DFT results

formula	space group	case	functional	remark	maximum zone-center phonon frequency (no LO-TO splitting) [cm-1]	measured
cubic perovskite PbSnO3	#221	-	PBE	without LO-TO splitting	607	-
Ba2ScTaO6	P4/mmm	-	SevenNet-0 (machine-learned potential)	without LO-TO splitting	709	-
Ag2CuAl	#123	16 GPa	EAM (force field)	without LO-TO splitting	323	-
InSe	-	sheet	SevenNet-0 (machine-learned potential)	without LO-TO splitting	231	-
AlBN2	#8	(001) plane strained biaxially by +0.5%	PBE	without LO-TO splitting	1115	-
AgLaTe2	#166	-	SevenNet-0 (machine-learned potential)	without LO-TO splitting	109	-
Sr2H2ClBr	#99	4 GPa	PET-OMAD-S (machine-learned potential)	without LO-TO splitting	1009	-
Cd2ZnS2Se	#119	-	PET-OMat-S (machine-learned potential)	without LO-TO splitting	281	-
In3NP2	P3m1	-	r2SCAN	without LO-TO splitting	502	-
FeAl	#221	uniaxial ε_[001] = +2%, ε⊥ = 0	PBEsol	without LO-TO splitting	350	-
CuAl5	P-3m1	-1.5% uniaxial strain along [0001]	PBEsol	without LO-TO splitting	340	-
Si	#12	(001) plane strained biaxially by -0.8%	modified Tersoff (force field)	without LO-TO splitting	611	unstrained Si (diamond, Fd-3m): highest zone-centre phonon 519.5 cm⁻¹ (Raman)